Simulation summary

Q: What does r2SCAN+rVV10 give for Ruddlesden-Popper Sr2TiO4 with 4 Ba for Sr in 4 formula units (lowest arrangement found, stress-free, space group P4/nmm) (remark: not checked against measurements)?
A: The ⟨Ba–X⟩ bond length is 2.784 Å, the minimum bond length around Ba is 2.764 Å, the effective coordination number (ECoN) of Ba is 9, the max. Ba displacement from ideal site is 0.00 Å, the ⟨Sr–X⟩ bond length is 2.664 Å and the minimum bond length around Sr is 2.458 Å.

Task: estimate the r2SCAN+rVV10 result for perovskite SrTiO3 with 1 Ba for Sr in 4 formula units ((001) film at +2% biaxial strain, space group Pmm2) (remark: not checked against measurements; functionals give different space groups; for one orientation of the dopants).
Answer: ⟨Ba–X⟩ bond length 2.819 Å, minimum bond length around Ba 2.748 Å, effective coordination number (ECoN) of Ba 11.9, max. Ba displacement from ideal site 0.10 Å, ⟨Sr–X⟩ bond length 2.775 Å and minimum bond length around Sr 2.645 Å

Task: estimate the r2SCAN+rVV10 result for a perovskite BaTiO3 supercell of 8 formula units with 2 Ti replaced by Ta and 1 Ba removed (lowest arrangement found, stress-free, space group Cm) (remark: not checked against measurements).
Answer: ⟨Ba–X⟩ bond length 2.823 Å, minimum bond length around Ba 2.720 Å, effective coordination number (ECoN) of Ba 11.9, max. Ba displacement from ideal site 0.12 Å, ⟨Ta–X⟩ bond length 1.995 Å and minimum bond length around Ta 1.934 Å

Q: What does r2SCAN+rVV10 give for perovskite-phase BaTiO3 ((111) film at +2% biaxial strain, space group Cm) (remark: not checked against measurements)?
A: The ⟨Ba–X⟩ bond length is 2.858 Å, the minimum bond length around Ba is 2.759 Å, the effective coordination number (ECoN) of Ba is 11.8, the max. Ba displacement from ideal site is 0.13 Å, the ⟨Ti–X⟩ bond length is 1.932 Å and the minimum bond length around Ti is 1.864 Å.

Q: What does r2SCAN+rVV10 give for Ruddlesden-Popper-type Ba2HfO4 ((001) film at 0% biaxial strain, space group I4/mmm) (remark: not checked against measurements)?
A: The ⟨Ba–X⟩ bond length is 2.857 Å, the minimum bond length around Ba is 2.632 Å, the effective coordination number (ECoN) of Ba is 8.7, the max. Ba displacement from ideal site is 0.07 Å, the ⟨Hf–X⟩ bond length is 2.084 Å and the minimum bond length around Hf is 2.076 Å.